DFT results

Q: What does r²SCAN+rVV10 give for Ca2CdO3 in No. 139?
A: The cell volume per atom is 13.3 Å3/atom.